Compound  Space group  Method  Compression modulus [GPa]
TiMoCr$_2$  Fm-3m  PET-OMat-S (machine-learned potential)  201
NaCu$_3$S$_2$  C2/m  PBEsol  52